trigonal ScAgTe2 (space group No. 164)
functional: BEEF-vdW
calculated band gap: 0.39 eV

cubic HfAuCuIn (space group No. 216)
functional: DFT-HSE06
calculated band gap: 0.00 eV